[rev-vdW-DF2//r2SCAN+rVV10] low-quartz SiO2 (0001) surface capped with F at 9.7 atoms per nm², etch step (*O)2SiF2 + HF(g) + NH3(g) → (*O)SiF3 + *OH + NH3(g) (HF breaking the Si-O back bond, with NH3 as the proton's relay), 1.44 nm² cell (remark: r2SCAN+rVV10 missed its lab check on barriers; a barrierless path may exist; a higher saddle may lie on the way; the saddle covers only a later part of the step): barrier height above the first point on the reaction path = 0.22 eV, transition state energy ETS referenced to the free reactants = -0.63 eV
[RPBE//r2SCAN+rVV10] fluorinated bixbyite Y2O3(111), with 9.3 F per nm², etch step *YF3 + *O + HF(g) + H2O(g) → *YF3-F + *O-H + H2O(g) (HF splitting its H-F bond over YF3 and O, with H2O as the proton's relay), 1.94 nm² cell (remark: not checked against measurements; the surface has many forms, and lower ones may exist): activation energy Ea with respect to the adsorbed reactant state = 1.26 eV, transition state energy ETS referenced to the free reactants = 0.48 eV, reverse barrier from the adsorbed products = 0.49 eV
[r2SCAN+rVV10] OH-terminated 4H-SiC(0001) (one OH per surface Si), reaction O-H* + SiH3(NiPr2) → O-SiH3* + HNiPr2 (first ligand exchange), 0.98 nm² cell (remark: this method missed its lab check on barriers; a higher saddle may lie on the way; a lower path may exist; on the hexagonally stacked one of this polytype's two terraces): energy barrier measured from the adsorbed state = 0.62 eV, relative energy of the transition state (zero = separated reactants) = 0.10 eV
[rev-vdW-DF2//r2SCAN+rVV10] unpassivated RuO2(110) surface, reaction N2H4 → NHNH2* + H* (dissociative adsorption), 1.18 nm² cell (remark: r2SCAN+rVV10 missed its lab check on barriers; its electronic state is in doubt; r2SCAN+rVV10's magnetism here may be an artefact): energy barrier measured from the adsorbed state = 0.31 eV, relative energy of the transition state (zero = separated reactants) = -2.13 eV, reverse barrier height Eb,rev = 0.16 eV
[RPBE//r2SCAN+rVV10] clean mixed-dimer InP(001)-2×4, reaction H2Se(g) → SeH* + H* (dissociative adsorption; SeH goes to the In atom and H to the P atom) at the two atoms of one dimer (bare In and bare P), 2.77 nm² cell (remark: r2SCAN+rVV10 missed its lab check on barriers): reaction barrier with respect to the adsorbed initial state = 0.03 eV, transition state energy ETS referenced to the non-interacting reactants = -0.03 eV, energy barrier in the reverse direction = 0.97 eV
[RPBE//r2SCAN+rVV10] otherwise clean Si(001)-2×1, reaction SiHCl2* → SiCl2* + H* (decomposition of an adsorbed fragment; the group's H moves to a surface Si atom that is three or more bonds from its site, and its Si atom bonds to a surface Si atom that is two bonds from its site) at the two atoms of one dimer (Si-SiHCl2 and Si-H), 2.36 nm² cell (remark: r2SCAN+rVV10 missed its lab check on barriers; a lower path may exist; the reference surface relaxed to a lower form): barrier height = 1.50 eV
[HSE06-D3(BJ)//r2SCAN+rVV10] H-covered Ge(110) with one adatom bound to each topmost Ge, etch step (*Ge)(*GeH)2GeF + HF(g) → (*GeH)2GeF2 + *GeH (HF breaking the Ge-Ge back bond), 1.36 nm² cell (remark: r2SCAN+rVV10 missed its lab check on barriers): activation energy Ea with respect to the adsorbed reactant state = 1.90 eV, transition state energy ETS referenced to the free reactants = 1.50 eV, back-reaction barrier = 1.37 eV
[rev-vdW-DF2 on r2SCAN+rVV10 geometries] amorphous AlN network, reaction Al-N + CH3OH → Al-OCH3 + H-N of one molecule with one Al-N bond, at one 1.9 Å bond picked for a low transition state, with the attacked Al bonded to 4 N, and the leaving N to 5 Al at angles of 85°, 96°, 104° and 133° to the bond (remark: barely checked against measurements; a learned potential made the glass; other bonds change too; probably about 0.2 eV too low, to judge by coupled cluster on molecules; the search is unsure in glasses with a metal; includes the molecule's move from another atom, where it may react more easily; next to no barrier is left with zero-point energy; the attacked bond doesn't fully break): ΔE‡ relative to the molecule's lowest minimum beside the bond = 0.00 eV
[RPBE//r2SCAN+rVV10] amorphous Al2O3 with 7.2 F per nm², ligand transfer F* + AlCl2(CH3) → Cl* + AlFCl(CH3), which hands Cl to a top Al atom (originally bonded to 2 O and 2 F), 1.11 nm² cell (remark: r2SCAN+rVV10 missed its lab check on barriers; a higher saddle may lie on the way; one patch of a glass that a learned potential made; the surface is metastable, as it has a lower form): energy barrier from the adsorbed state = 0.66 eV, apparent activation barrier relative to the separated reactants = -0.21 eV, reverse barrier from the adsorbed products = 0.22 eV, overall energy barrier, desorption included (largest energy rise from any state to any later state) = 0.93 eV
[rev-vdW-DF2//r2SCAN+rVV10] W(110) with 0.9×10¹⁴ F/cm² on its terrace, etch step *WO2F + *F → WO2F2(g) (the W is an adatom, and takes F from the terrace), 1.13 nm² cell (remark: not checked against measurements; a higher saddle may lie on the way; the saddle may be that of another motion): activation energy barrier = 0.18 eV, reverse barrier from the adsorbed products = 0.23 eV, overall energy barrier, desorption included (largest energy rise from any state to any later state) = 3.85 eV
[rev-vdW-DF2//r2SCAN+rVV10] InN(0001) surface with spectator H adatoms away from the reaction site, reaction GaCl3(g) + NH2* → NH(GaCl2)* + HCl(g) (exchange with a surface group; the two bonds swap partners) at a surface In atom, H on three top atoms in four, a neighbouring In bears H, 1.30 nm² cell (remark: not checked against measurements; other bonds change too; the saddle may be that of another motion; the surface rearranged as it relaxed): activation barrier from an intermediate = 2.49 eV, relative energy of the transition state (zero = separated reactants) = -0.25 eV, ΔE‡_rev (referenced to an intermediate) = 1.22 eV, overall activation energy, largest rise from any state to a later one, with desorption included = 2.65 eV
[PBE0-D3(BJ) on r2SCAN+rVV10 geometries] amorphous In2O3 network, reaction In-O + NH3 → In-NH2 + H-O of one molecule with one In-O bond, at one 2.16 Å bond picked as typical, with the attacked In bonded to 6 O, and the leaving O to 4 In at angles of 100°, 110° and 127° to the bond (remark: barely checked against measurements; a learned potential made the glass; other bonds change too; probably about 0.2 eV too low, to judge by coupled cluster on molecules; the search is unsure in glasses with a metal; includes the molecule's move from another atom, where it may react more easily): ΔE‡ relative to the molecule's lowest minimum beside the bond = 0.41 eV